* cesium silver manganese chloride Cs2AgMnCl6 [#139]: HSE06 net spin moment 0.40 μ_B/atom
* Co5Al [P-62m]: r2SCAN+DMFT at 600 K with a fixed double counting magnetic-ion contribution to the states at the poorer edge of the DMFT gap (0 if there is no gap or a wide band sets it) 0.00 %
* La3Ag4Sn4 [Immm], no spin: r2SCAN formation enthalpy -0.65 eV/atom
* intermetallic TaCo4Al3 [#139]: r2SCAN volume 12.2 Å^3/atom